DFT results

monoclinic HfO2, point defect Na_i by DD-RSH-CAM (remark: a lower state may be missing; the carriers may be the host's own; this method missed its lab check on levels) => luminescence band width at 300 K for capture of a hole by the defect with charge 0 0.66 eV
AlN, aluminum-site vanadium by hybrid DFT (HSE06) (remark: this method missed its lab check on levels) => photoluminescence linewidth at 300 K for recombination of a conduction-band electron with the defect in charge state +1 0.69 eV
4H-CSi, point defect Ru_Si, at the 2b Wyckoff position with 4 C nearest neighbours, average distance 1.89 Å by hybrid DFT (HSE06) => photoluminescence linewidth at 300 K for recombination of a conduction-band electron with the defect in charge state +1 0.37 eV
zinc-blende GaP (F-43m), Ti on Ga's site by DD-RSH-CAM (remark: this method missed its lab check on levels) => luminescence band width at 300 K for capture of a hole by the defect with charge -1 0.21 eV
HfZrO4 (P21), Cu on Hf's site, an ordered alloy by hybrid DFT (HSE06) (remark: this method missed its lab check on levels) => luminescence band width at 300 K for capture of a hole by the defect with charge -3 0.77 eV
Al2MgO4 spinel (Fd-3m), point defect Mo_Mg by hybrid DFT (HSE06) => luminescence band width at 300 K for capture of a hole by the defect with charge +1 0.84 eV
YAG (Al5O12Y3) (Ia-3d), point defect Mo_Y by hybrid DFT (HSE06) => luminescence band width at 300 K for capture of a hole by the defect with charge 0 0.73 eV
AlSb (F-43m), interstitial Ti by hybrid DFT (HSE06) (remark: a lower state may be missing; a charge may not be stable; this method missed its lab check on levels) => photoluminescence linewidth at 300 K for recombination of a conduction-band electron with the defect in charge state +2 0.18 eV